Calculated properties

We ran r²SCAN+rVV10 on the reaction O-Zr(NEtMe)3* + N2H4 → O-Zr(NEtMe)2(NHNH2)* + HNEtMe (co-reactant's ligand exchange; following O-H* + Zr(NEtMe)4 → O-Zr(NEtMe)3* + HNEtMe; the grafted Zr is bonded to one O and one OH of the surface) on α-cristobalite SiO2(101) with 4.9 single silanols per nm² (1.63 nm² cell) and found that its change in zero-point energy from the adsorbed initial state to the transition state is -0.08 eV, its ZPE correction to the TS energy (relative to separated reactants) is -0.05 eV and its ΔE_ZPE for reactant adsorption before reaction is 0.03 eV.

When the reaction AsH2C(CH3)3(g) + Cl* → AsHC(CH3)3* + HCl(g) (exchange with a surface group; the molecule's H atom bonds to the surface group's Cl atom, and the rest of the molecule stays on the surface) at a surface Ga atom on otherwise clean GaAs(001)-c(4×4)α (a neighbouring As bears H, the dimer is the middle one of its block, 1.28 nm² cell) is calculated with r²SCAN+rVV10, the change in activation energy on including ZPE, with the adsorbed state as the initial state is -0.10 eV, the ZPE correction to the transition state energy, referenced to the separated reactants is -0.08 eV, the ΔE_ZPE of adsorption, prior to reaction is 0.02 eV and the zero-point energy correction to the reaction energy from the separated reactants to the separated products is -0.06 eV.

When the reaction Ga(C2H5)2* → GaC2H5* + H* + C2H4(g) (β-hydride elimination; the group's β H atom goes to a surface Ge atom that is three or more bonds from its site) at the two atoms of one dimer (Ge-Ga(C2H5)2 and Ge-H) on otherwise clean Si(001)-(2×1) surface whose top layer is Ge (2.36 nm² cell) is calculated with r²SCAN+rVV10 (remark: the surface rearranged as it relaxed), the ZPE correction to the forward activation energy is -0.13 eV and the zero-point contribution to the reaction energy, products at infinite separation is -0.15 eV.

We ran r²SCAN+rVV10 on the reaction N2H4 → NH2* + NH2* (dissociative adsorption) on Re(0001) clean surface (1.05 nm² cell) and found that its change in activation energy on including ZPE, with the adsorbed state as the initial state is -0.11 eV, its ZPE correction to the transition state energy, referenced to the separated reactants is -0.03 eV, its ΔE_ZPE of adsorption, prior to reaction is 0.08 eV and its difference in zero-point energy between the product and the separated reactants (product minus reactants) is -0.03 eV.

We ran r²SCAN+rVV10 on the ligand transfer F* + AlCl(CH3)2 → CH3* + AlFCl(CH3), which hands CH3 to a top La atom (originally bonded to 9 F; already with 1 CH3 in place of as many F) on LaF3(0001) (1.33 nm² cell) and found that its ZPE(TS) − ZPE(adsorbed state) is -0.02 eV, its ZPE correction to the transition-state energy (vs. separated reactants) is 0.04 eV and its zero-point vibrational energy correction to the adsorption energy before reaction is 0.06 eV.

We ran r²SCAN+rVV10 on the etch step *OH + *OH → *O + H2O(g) (H2O forming from OH and a neighbouring OH; once the site has reacted with 2 HBr) on bare (0001) surface of hexagonal La2O3 (1.20 nm² cell) (remark: the initial surface may have a lower form) and found that its zero-point energy change from initial to transition state is -0.04 eV and its zero-point vibrational energy correction to the reaction energy, products at infinite separation is -0.06 eV.

We ran r²SCAN+rVV10 on the reaction Si(SiH3)4(g) → Si(SiH3)3* + SiH3* (dissociative adsorption; the two halves go to facing atoms of two dimer rows) at whichever two nearby dimer atoms give the lowest path (bare Si and bare Si) on clean (001) surface of silicon with 2×1 periodicity (2.36 nm² cell) (remark: other bonds change too; the saddle covers only part of the step; the saddle may be that of another motion) and found that its change in activation energy on including ZPE, with the adsorbed state as the initial state is 0.00 eV and its ZPE correction to the transition state energy, referenced to the separated reactants is -0.02 eV.

When the ligand transfer O* + Hhfac → O-H* + hfac*, which hands hfac to a top Ti atom (originally bonded to 5 O) on TiO2 (rutile, P4₂/mnm, clean (110) surface) (1.15 nm² cell) is calculated with r²SCAN+rVV10 (remark: sensitive to the slab's thickness), the ZPE(TS) − ZPE(adsorbed state) is -0.02 eV, the ZPE correction to the transition-state energy (vs. separated reactants) is -0.01 eV, the zero-point vibrational energy correction to the adsorption energy before reaction is 0.01 eV and the reaction ZPE change, ΔZPE_rxn (product minus separated reactants) is -0.04 eV.

We ran r²SCAN+rVV10 on the reaction N-H* + N-Ta(NMe2)4* → (N)2Ta(NMe2)3* + HNMe2 (later ligand exchange; following N-H* + Ta(NMe2)5 → N-Ta(NMe2)4* + HNMe2; the grafted Ta is bonded to one NH of the surface) on β-Si3N4(0001) with 6.0 NH2 and 6.0 NH per nm² (1.50 nm² cell) and found that its ZPE correction to the forward activation energy is -0.11 eV.

When the ligand transfer F* + Zn(C2H5)2 → C2H5* + ZnF(C2H5), which hands C2H5 to the added Zr atom (originally bonded to 6 F) on β-phase ZrF4(100) with a single added ZrF4 unit (1.54 nm² cell) is calculated with r²SCAN+rVV10, the ZPE(TS) − ZPE(adsorbed state) is -0.02 eV, the ZPE correction to the transition-state energy (vs. separated reactants) is 0.01 eV and the zero-point vibrational energy correction to the adsorption energy before reaction is 0.03 eV.

When the ligand transfer F* + SiH4 → H* + SiH3F, which hands H to a top Zn atom (originally bonded to 4 F and 1 O) on fluorinated wurtzite ZnO(10-10) with 11.9 F/nm² (1.34 nm² cell) is calculated with r²SCAN+rVV10 (remark: the surface is metastable, as it has a lower form), the ZPE(TS) − ZPE(adsorbed state) is 0.01 eV, the ZPE correction to the transition-state energy (vs. separated reactants) is 0.06 eV, the zero-point vibrational energy correction to the adsorption energy before reaction is 0.05 eV and the zero-point energy correction to the reaction energy, from separated reactants to separated products is 0.03 eV.

We ran r²SCAN+rVV10 on the reaction OH* + H2O2 → OOH* + H2O (surface group's replacement) on amorphous InGaZnO4 with 6.9 OH per nm² (1.16 nm² cell) (remark: one patch of a glass that a learned potential made) and found that its change in zero-point energy from the adsorbed initial state to the transition state is -0.04 eV, its ZPE correction to the TS energy (relative to separated reactants) is 0.05 eV, its ΔE_ZPE for reactant adsorption before reaction is 0.08 eV and its zero-point energy correction to the reaction energy (separated reactants to separated products) is -0.05 eV.

When the reaction O-SnI3* + H2O → O-SnI2(OH)* + HI (co-reactant's ligand exchange; following O-H* + SnI4 → O-SnI3* + HI; the grafted Sn is bonded to one O and two OH of the surface) on hydroxylated β-Ga2O3(010) with a terminal-OH coverage of 5.8 per nm² and a bridging-OH coverage of 5.8 per nm² (1.37 nm² cell) is calculated with r²SCAN+rVV10 (remark: the saddle covers only part of the step), the change in activation energy on including ZPE, with the adsorbed state as the initial state is -0.03 eV and the ZPE correction to the transition state energy, referenced to the separated reactants is 0.09 eV.

We ran r²SCAN+rVV10 on the reaction Ge-H* + WF6 → Ge-F* + WHF5 (ligand's swap with surface hydrogen) on Ge(100)-(2×1):H, one H per surface dimer atom (1.28 nm² cell) and found that its change in activation energy on including ZPE, with the adsorbed state as the initial state is 0.04 eV, its ZPE correction to the transition state energy, referenced to the separated reactants is 0.04 eV, its ΔE_ZPE of adsorption, prior to reaction is 0.00 eV and its zero-point energy correction to the reaction energy from the separated reactants to the separated products is 0.03 eV.

When the reaction CH3(g) + H* → CH4(g) (abstraction by a radical) at a surface N atom on InN (000-1) face covered with adsorbed hydrogen (H on three top atoms in four, 1.30 nm² cell) is calculated with r²SCAN+rVV10, the change in activation energy on including ZPE, with the adsorbed state as the initial state is -0.08 eV, the ZPE correction to the transition state energy, referenced to the separated reactants is -0.03 eV, the ΔE_ZPE of adsorption, prior to reaction is 0.05 eV and the zero-point energy correction to the reaction energy from the separated reactants to the separated products is 0.09 eV.

When the reaction H2(g) → H* + H* (dissociative adsorption) at the two atoms of one dimer (bare As and bare As) on clean InAs(001) β2(2×4) (the dimer is a top one, 2.96 nm² cell) is calculated with r²SCAN+rVV10, the change in activation energy on including ZPE, with the adsorbed state as the initial state is -0.07 eV, the ZPE correction to the transition state energy, referenced to the separated reactants is 0.00 eV, the ΔE_ZPE of adsorption, prior to reaction is 0.07 eV and the difference in zero-point energy between the product and the separated reactants (product minus reactants) is 0.12 eV.